Task: estimate the r2SCAN on HSE06 geometries result for the Sr_Hf-Ta_Hf associate in ordered Hf0.5Zr0.5O2 (Pc) (polar orthorhombic phase, Hf and Zr in alternate (001) planes, charge -2, spin 1/2, about C1 symmetry, nucleus: Sr with 8 O at 2.26 to 3.08 Å, part of the defect, 3.52 Å from the atom with the most spin) (remark: the sign means little, as η is near 1).
Answer: quadrupole coupling eQVzz/h of ⁸⁷Sr -46.6 MHz

Task: estimate the r2SCAN on HSE06 geometries result for the Sr_Hf-Ta_Hf associate in HfO2 (Pca21) (charge -2, spin 1/2, about C1 symmetry, nucleus: Sr with 8 O at 2.27 to 3.05 Å, part of the defect, 3.7 Å from the atom with the most spin) (remark: the electron may be partly the host's own; the sign means little, as η is near 1).
Answer: quadrupole coupling eQVzz/h of ⁸⁷Sr -46.7 MHz